Calculated properties

BaPdPtSb2 (space group P4/nmm)
functional: DFT-r2SCAN
formation energy per atom: -0.9 eV per atom

Zr₂S (space group Pnnm)
functional: DFT-r2SCAN
formation energy per atom: -1.2 eV per atom

SnAsN₃ (space group P2₁)
functional: DFT-r2SCAN
formation energy per atom: 0.5 eV per atom

MgHgSi₂As₄ (space group I4̄)
functional: r2SCANh
formation energy per atom: -0.3 eV per atom

CrNi₆In (space group P4/mmm)
functional: DFT-r2SCAN
formation energy per atom: 0.0 eV per atom

MnPtSb6 (space group C2/m)
functional: DFT-r2SCAN
formation energy per atom: -0.2 eV per atom

PuPtP (space group P6₃/mmc)
functional: DFT-r2SCAN
formation energy per atom: -1.3 eV per atom

ScTi₂O₅ (space group Cmcm)
functional: DFT-r2SCAN
formation energy per atom: -3.4 eV per atom

Hf₄TaC₄ (space group I4/m)
functional: DFT-r2SCAN
formation energy per atom: -0.9 eV per atom

CaZr(BO₃)₂ (space group R3̄)
functional: DFT-r2SCAN
formation energy per atom: -3.2 eV per atom

GaAl4Sb5 (space group I-4)
functional: DFT-r2SCAN
formation energy per atom: -0.3 eV per atom

Cu₂HgSnTe₃S (space group Cm)
functional: HSEsol
formation energy per atom: -0.3 eV per atom

Ta6Si5 (space group Ibam)
functional: DFT-r2SCAN
formation energy per atom: -0.5 eV per atom

rock-salt SrPo
functional: DFT-r2SCAN
formation energy per atom: -1.8 eV per atom

Zn₂OS (space group I4̄2d)
functional: DFT-HSE06
formation energy per atom: -1.2 eV per atom

Mo₂C (space group I4/mcm)
functional: DFT-r2SCAN
formation energy per atom: 0.2 eV per atom
experiment: Mo2C (phase not stated): formation enthalpy = -45.56 kJ/mol, or -0.1574 eV/atom (298 K)

Hf3InC2 (space group P63/mmc)
functional: DFT-r2SCAN
formation energy per atom: -0.9 eV per atom

Hf₄C₃ (space group C2/m)
functional: r2SCAN+rVV10
formation energy per atom: -1.0 eV per atom

Ga₃AlP₄ (space group P4̄3m)
functional: DFT-r2SCAN
formation energy per atom: -0.6 eV per atom

CaPaF6 (space group P321)
functional: DFT-r2SCAN
formation energy per atom: -4.1 eV per atom

Cd4ZnS5 (space group R3m)
functional: DFT-r2SCAN
formation energy per atom: -0.8 eV per atom

Pd2SeS (space group P-4m2)
functional: DFT-r2SCAN
formation energy per atom: -0.4 eV per atom

Zn₂SiO₄ (space group Pnma)
functional: DFT-r2SCAN
formation energy per atom: -2.2 eV per atom
experiment: Zn2SiO4 (R-3): formation enthalpy = -1636.7 kJ/mol (298 K)

Y4Se3S (space group I4/mmm)
functional: DFT-r2SCAN
formation energy per atom: -2.1 eV per atom

BiPt₂Te₃ (space group P3̄m1)
functional: r2SCAN+rVV10
formation energy per atom: -0.4 eV per atom

Ca₃SbBO₃ (space group P6₃/mmc)
functional: r2SCAN+rVV10
formation energy per atom: -2.6 eV per atom

SiTeS (space group Pbam)
functional: DFT-HSE06
formation energy per atom: -0.4 eV per atom

Ba₇Sn₃O₂ (space group Cmmm)
functional: DFT-r2SCAN
formation energy per atom: -1.4 eV per atom

FeSbSe (space group P2₁/c)
functional: r2SCAN+rVV10
formation energy per atom: -0.2 eV per atom

HfZn₂Al (space group P4/mmm)
functional: DFT-r2SCAN
formation energy per atom: -0.4 eV per atom

Y(OH)S (space group P2₁/m)
functional: DFT-r2SCAN
formation energy per atom: -2.3 eV per atom

Ba3Mg4Sn4 (space group Immm)
functional: DFT-r2SCAN
formation energy per atom: -0.6 eV per atom